Calculated properties

According to HISS, a (110) surface slab of RhCo (around 9 Å thick, {100} surface in the parent cubic setting, substitutional Ni on the outermost Co sites) (remark: doubtful) has a D(E) averaged from about 0.2 eV below to about 0.2 eV above E_F of 0.342 states/eV per atom.

According to vdW-DF2, a (100)-oriented YNbSi surface in I4/mmm (7.9 Å slab) has a D(E) averaged from about 0.2 eV below to about 0.2 eV above E_F of 1.156 states/eV per atom.

At the hybrid DFT (HSE06) level, the (110) surface of MoCo2Al in Fm-3m (10.3 Å film) shows a D(E) averaged from about 0.2 eV below to about 0.2 eV above E_F of 0.389 states/eV per atom, a near-E_F spin polarization of 27.20 % and a maximum site-projected spin moment of 1.693 μ_B.

At the DFT (r2SCAN) level, Nb6PtGa in I4/mmm shows a D(E) averaged from about 0.2 eV below to about 0.2 eV above E_F of 0.857 states/eV per atom.

According to DFT (PBEsol), a (101)-oriented Y2ScCu3 surface in P4/mmm (12.7 Å slab) has a D(E) averaged from about 0.2 eV below to about 0.2 eV above E_F of 0.708 states/eV per atom.

At the DFT (r2SCAN) level, a (100)-oriented BaAuIn2Si surface in I4mm (9.2 Å slab) shows a D(E) averaged from about 0.2 eV below to about 0.2 eV above E_F of 0.642 states/eV per atom.

According to DFT (PBEsol), a (11-20)-oriented CaPtAs surface in P-6m2 (8.4 Å slab) has a D(E) averaged from about 0.2 eV below to about 0.2 eV above E_F of 0.536 states/eV per atom.

At the DFT (PBEsol) level, a (10-10)-oriented V2ZnN surface in P6_3/mmc (9.9 Å slab) shows a D(E) averaged from about 0.2 eV below to about 0.2 eV above E_F of 0.608 states/eV per atom.

According to hybrid DFT (HSE06), a (110)-oriented Hf4CuZn3 surface in P4/mmm (6.8 Å slab) (remark: doubtful) has a D(E) averaged from about 0.2 eV below to about 0.2 eV above E_F of 0.669 states/eV per atom.

At the r²SCAN+rVV10+SOC level, a (110)-oriented Zr2Ti2N3 surface in C2/m (9.0 Å slab) shows a D(E) averaged from about 0.2 eV below to about 0.2 eV above E_F of 0.516 states/eV per atom.

At the HSE12 level, a (101)-oriented Ag9Cu surface in P4/m (10.1 Å slab) (remark: doubtful: the k-mesh, or the interpolation on it, may be too coarse) shows a D(E) averaged from about 0.2 eV below to about 0.2 eV above E_F of 0.211 states/eV per atom.

At the MS-PBEl level, the (11-20) surface of Co3AgCu3 in R3m (6.4 Å film) shows a D(E) averaged from about 0.2 eV below to about 0.2 eV above E_F of 0.514 states/eV per atom and a maximum site-projected spin moment of 2.005 μ_B.

According to SOGGA, SnGe8C in R3m has a D(E) averaged from about 0.2 eV below to about 0.2 eV above E_F of 0.106 states/eV per atom.

According to rev-vdW-DF2, the (111) surface of PuRh3 in Pm-3m (9.1 Å film) has a D(E) averaged from about 0.2 eV below to about 0.2 eV above E_F of 4.474 states/eV per atom.

At the DFT (PBEsol) level, WCr8 in I4/mmm shows a D(E) averaged from about 0.2 eV below to about 0.2 eV above E_F of 0.663 states/eV per atom.

According to hybrid DFT (HSE06), the (010) surface of WMoSiGe3 in Cm (6.5 Å film) has a D(E) averaged from about 0.2 eV below to about 0.2 eV above E_F of 0.598 states/eV per atom.